Simulation summary

[DFT-r2SCAN] Al4CuPdSr2 (space group Amm2): magnitude of the Cu quadrupole coupling constant = 10.2 MHz, highest pure quadrupole resonance frequency of copper = 5.82 MHz
[r2SCAN+rVV10] BaScBi (space group I4/mmm): μ0M = 0.11 T, spin polarization P at the Fermi energy = 77 %
[DFT-r2SCAN] Ni7P4Ti3 (space group C2/m): interband ε2 at 3 eV = 16, interband ε2 at 5 eV = 7.6
[r2SCAN+rVV10] C14H18 (space group P2_1/c): bulk modulus K = 12 GPa
[r2SCAN+U] BaY2NiO5 (space group Immm): EFG Vzz (Ba) = -10.8 ×10²¹ V/m², EFG asymmetry (Ba) = 0.81, magnitude of the Ba quadrupole coupling constant = 61.9 MHz, highest pure quadrupole resonance frequency of barium = 34.2 MHz, EFG Vzz (Y) = -6.72 ×10²¹ V/m², EFG asymmetry (Y) = 0.53
[DFT-HSE06] O6SZr (space group Pnma): calculated direct band gap = 4.17 eV, bandgap calculated with spin–orbit coupling (SOC) = 4.18 eV
[DFT-r2SCAN] BIn2NZr4 (space group P-3m1): reflectance at a wavelength of 450 nm = 50 %, reflectance at a wavelength of 550 nm = 50 %, reflectance at a wavelength of 633 nm = 55 %, reflectance at a wavelength of 650 nm = 54 %
[r2SCAN+rVV10] Cl6EuFr2Li (space group Fm-3m), 151Eu Mössbauer spectrum: Eu isomer shift relative to EuF3 = 0.4 mm/s